First-principles data

## CN2OTe2 [P2_12_12_1]
HSE06+D3(BJ) results
computed band gap: 0.92 eV

## Au2SnBi [P-6m2], P-6m2 order with 50% unlike pairs
PBEsol results
mean atomic volume: 23.9 Å^3/atom